Simulation summary

formula, system, theory, remark, result
Al(CH₂CHCH₂)(C₂H₅) adsorbed on the Al/Co-terminated CoAl(110) surface, -, rev-vdW-DF2, this method missed its lab check, "formation energy (against Al(s), CH4(g) and H2(g)) 2.01 eV"
free-standing (01-11) film of 4 cation layers cut from hexagonal (P-3m1) La2O3, "hkl relative to a 3.9 Å × 3.9 Å × 6.1 Å cell, unpassivated", HSE06 on r2SCAN+rVV10 geometries, not checked against measurements; the k-mesh can miss a band edge, "electron affinity (from the bulk band edge, mean of both faces) 0.39 eV"
low-density a-InGaZnO₄ (ρ = 5.53 g/cm³), "Ga atom (neighbours O at 1.82, 1.84 and 1.87 Å; H at 1.62 Å; nearest metal Ga at 3.06 Å; 1.62 Å from the defect) at an O vacancy holding two H (charge +2; as one H on metal and a hydroxyl; the missing O was bonded to 3 In and 1 Ga; nearest metals Ga at 1.9 Å, In at 2.3 Å, In at 2.4 Å, In at 2.6 Å and In at 3.5 Å)", HSE06 on r2SCAN geometries, such values missed their lab check; a learned potential made the glass; includes a lasting rearrangement of the glass, quadrupole coupling C_Q of ⁷¹Ga 7.9 MHz; field-gradient asymmetry η 0.45
"substrate-free HfO₂ film 4 cation layers thick, cut parallel to the (110) plane of the non-polar Pbcn crystal", "H₂O adsorbed on both surfaces at 2 per 39 Å² each, indexed to lattice parameters 4.9, 5.7 and 5.2 Å", r2SCAN+rVV10, not checked against measurements, "effective coordination number in cation layer 1 (counted from the surface, mean of both faces) 5.8; effective coordination number in cation layer 2 (counted from the surface, mean of both faces) 5.9"
α-cristobalite SiO2(101) with 4.9 single silanols per nm², "band of the O-H stretch of OH bonded to Si (2 modes per cell) at the reacting site before the step Hf-O-H* + ZrCl4 → Hf-O-ZrCl3* + HCl (earlier: HfCl4 binds at O-H and loses Cl as HCl, then H2O replaces the grafted group's Cl with OH, releasing HCl (three times)), 1.6 nm² cell", rev-vdW-DF2, not checked against measurements, "infrared intensity (per cell, field normal to the surface) 7.5 km/mol"
*CH₃CHC(O)CHC → *CH₂CHC(O)CHC + *H over Ru(0001), -, r2SCAN+rVV10//rev-vdW-DF2, the same calculation in rev-vdW-DF2 missed its lab check, activation barrier from the adsorbed reactant 0.39 eV
scission of SiFN(CH₃)₂* into SiN(CH₃)₂* and F* on the (011) face of PtSi terminated by Si (axes b < a < c), -, optB88-vdW//rev-vdW-DF2, the same calculation in rev-vdW-DF2 missed its lab check, activation barrier from the adsorbed reactant 0.81 eV
4-layer stack of InSe in AbbA BccB CaaC AbbA stacking, "stacking listed bottom to top, anions in uppercase", r2SCAN+rVV10, not checked against measurements, mean electrostatic potential at layer 2's atoms minus layer 1's (from the bottom) 13.0 mV; electron transfer upward from layer 1 to layer 2 0.19 ×10¹² cm⁻²; mean electrostatic potential at layer 3's atoms minus layer 2's (from the bottom) -0.5 mV; electron transfer upward from layer 2 to layer 3 0.29 ×10¹² cm⁻²; mean electrostatic potential at layer 4's atoms minus layer 3's (from the bottom) -15.0 mV; electron transfer upward from layer 3 to layer 4 0.42 ×10¹² cm⁻²
gas-phase reaction GaHCl2 → GaHCl + Cl, -, a collision-limit estimate on PBE0-D3(BJ), not checked against measurements, log10 of an upper bound on the high-pressure rate constant in s⁻¹ (200 °C) -29.0; log10 of an upper bound on the high-pressure rate constant in s⁻¹ (300 °C) -21.0; log10 of an upper bound on the high-pressure rate constant in s⁻¹ (400 °C) -15.4
"atomic Cl adsorbed on bare Ge(111), with adatoms and rest atoms (2×2)", coverage 0.60 per nm², r2SCAN+rVV10, "the gap nearly closes, so it's sensitive to the cell and method", shortest bond from adsorbate Cl to surface Ge 2.20 Å
tetragonal P42/nmc ZrO₂ containing 12.5 substitutional Si atoms per 100 cation sites (dopants successively filling adjacent cation sheets normal to the polar phase's [100] direction), "supercell of Zr₂₈Si₄O₆₄, σij = 0 for all components", PBEsol, "not checked against measurements; the tetragonal cell is distorted, and is tetragonal only on average", shortest edge of the pseudocubic cell 5.072 Å; middle edge of the pseudocubic cell 5.089 Å; longest edge of the pseudocubic cell 5.139 Å
amorphous Al2O3 with 7.2 F per nm², "reaction Al* + 3 F* + 2 Ga(NMe2)3(g) → Al vacancy + AlF(NMe2)2(g) + 2 GaF(NMe2)2(g) at a top Al atom (originally bonded to 2 O and 2 F), 1.11 nm² cell", rev-vdW-DF2//r2SCAN+rVV10, "r2SCAN+rVV10 missed its lab check on which materials etch; one patch of a glass that a learned potential made; the surface is metastable, as it has a lower form", overall reaction energy per atom removed 3.29 eV